## hydrogen-passivated Si(100)-2×1 surface with a single H on every dimer atom, surface Si atom (bonded to 3 Si, and to O of the adsorbate; level with the adsorbate-free surface's top heavy atom) beside reacted HCHO (turned into CH3O (with H from the slab, on Si)), areal coverage of 0.85 per square nanometer
HSE06 ΔSCF on r2SCAN+rVV10 geometries results
remark: other products may be lower
Si 2p3/2 BE (vs. E_vac of the adsorbate-free surface, one-point calibration to experiment): 104.74 eV
ΔE_B(Si 2p3/2) relative to the substrate line: 0.83 eV

## amorphous Si3N4 bearing 4.3 NH2 groups and 4.3 NH groups per square nanometer, Si atom (in C3H9Si; bonded to 3 C, and to N of the surface) of the adsorbed product of the step N-H* + SiMe3(NMe2) → N-SiMe3* + HNMe2, areal coverage of 0.86 per square nanometer
PBEsol ΔSCF on r2SCAN+rVV10 geometries results
remark: its lab check passed, but had no case like this; one small patch, and a learned potential made the glass; the surface is metastable, as it has a lower form; the product may have lower forms
Si 2p3/2 BE (vs. E_vac of the adsorbate-free surface, one-point calibration to experiment): 104.46 eV
ΔE_B(Si 2p3/2) relative to the substrate line: -0.65 eV

## bare NiSi(010), in the setting Pnma, whose b is the shortest axis, surface Si atom (bonded to 6 Ni and Si; 1.7 Å below the surface's top heavy atom; one of 8 alike)
r2SCAN ΔSCF on r2SCAN+rVV10 geometries results
remark: its lab check passed, but had no case like this; the thin slab distorts; the surface is metastable, as it has a lower form
Si 2p3/2 XPS peak position on a Fermi-referenced binding-energy scale calibrated with one measured line: 99.35 eV
ΔE_B(Si 2p3/2) relative to the substrate line: -0.21 eV
initial-state Si 2p3/2 chemical shift referenced to the substrate signal: -0.29 eV
screening component of the substrate-referenced silicon 2p3/2 binding-energy shift: 0.08 eV

## α-cristobalite SiO2(101) surface with 4.9 single silanol groups per nm², Si atom (in C4H11OSi; bonded to O and 2 C, and to O of the surface) of the adsorbed product of the step O-H* + SiMe3(OEt) → O-SiMe2(OEt)* + CH4, areal coverage of 0.61 per square nanometer
r2SCAN ΔSCF on r2SCAN+rVV10 geometries results
remark: its lab check passed, but had no case like this; the product may have lower forms
Si 2p3/2 BE (vs. E_vac of the adsorbate-free surface, one-point calibration to experiment): 107.60 eV
ΔE_B(Si 2p3/2) relative to the substrate line: -1.04 eV
initial-state Si 2p3/2 chemical shift referenced to the substrate signal: -0.90 eV
screening component of the substrate-referenced silicon 2p3/2 binding-energy shift: -0.14 eV

## bare CoSi2(111) slab whose topmost trilayer is Si–Co–Si, surface Si atom (bonded to 3 Co and 2 Si, and to Cl and Mo of the adsorbate; 0.1 Å above the adsorbate-free surface's top heavy atom) beside intact adsorbed MoO2Cl2, areal coverage of 0.91 per square nanometer
RPBE ΔSCF on r2SCAN+rVV10 geometries results
remark: its lab check passed, but had no case like this; partly dissociated, with a bond stretched by over 18%
Si 2p3/2 XPS peak position on a Fermi-referenced binding-energy scale calibrated with one measured line: 99.76 eV
ΔE_B(Si 2p3/2) relative to the substrate line: 0.26 eV

## bare Ru(0001) surface, Si atom (in SiH; bonded to H, and to 3 Ru of the surface) of the adsorbed product of the step SiH3* → SiH2* + H* (earlier: SiH4 dissociates at its bond to H), areal coverage of 0.99 per square nanometer
r2SCAN ΔSCF on r2SCAN+rVV10 geometries results
remark: its lab check passed, but had no case like this; the product may have lower forms
Si 2p3/2 XPS peak position on a Fermi-referenced binding-energy scale calibrated with one measured line: 98.82 eV